crystal	space group	experimental value	theory	calculated band gap [eV]
hexagonal carborundum (SiC)	No. 194	SiC (4H, P63mc): band gap = 3.27 eV (indirect)	PBE+D3(BJ)	0.00